DFT results

PBEsol (partly with r2SCAN force constants) + T-matrix and Boltzmann transport predicts that a N-for-O substitution (N_O) in alpha-gallium oxide in R-3c (charge state -1, free-carrier scattering neglected, directionally averaged) (remark: the same calculation in r2SCAN missed its lab check on dopants that give free carriers; the defect's scattering is probably a little low) has a phononic thermal conductivity at 300 K with 1 × 10¹⁷ defects per cubic centimeter of 15.3 W/m-K, a phonon thermal conductivity at 300 K and a defect density of 1 × 10¹⁸ cm⁻³ of 15.2 W/m-K, a lattice thermal conductivity at 300 K for a defect concentration of 1 × 10¹⁹ cm⁻³ of 15.2 W/m-K, a lattice contribution to the thermal conductivity at 300 K with 1 × 10²⁰ defects per cm³ of 14.9 W/m-K and a lattice thermal conductivity at 300 K for a defect concentration of 1 × 10²¹ cm⁻³ of 12.9 W/m-K.